Simulation summary

- spinel Sn₃N₄: DFT-PBEsol energy relative to the P31c structure -151.8 meV/atom
- willemite-II Si₃N₄ in I4̄3d, cubic: DFT-PBEsol energy relative to the P31c structure 81.42 meV/atom
- β-Ge₃N₄, initial symmetry P63/m: DFT-PBEsol energy relative to the P31c structure 2.03 meV/atom